At the TM level, Cd8S6SeTe [Pm] (remark: doubtful: it includes the strain energy of another functional's geometry) shows an excess enthalpy over a mechanical mixture of R3m Cd4S3Te and R3m Cd4S3Se of 0.276 meV atom⁻¹.